HSE06 run on monoclinic hafnium oxide (P21/c), point defect Ni_i, charge -1, spin 1/2, about C1 symmetry, nucleus: Hf with 7 O at 2.10 to 2.26 Å and 1 Ni at 2.71 Å, 2.71 Å from the atom with the most spin (remark: hardly checked against measurements for such a metal; this charge is never the stable one; the orbital term is left out, and may be large; the isotropic part lacks core polarization) finished: isotropic ¹⁷⁷Hf hyperfine coupling a = -9.97 MHz, axial ¹⁷⁷Hf hyperfine coupling b (A∥ = a + 2b) = 0.42 MHz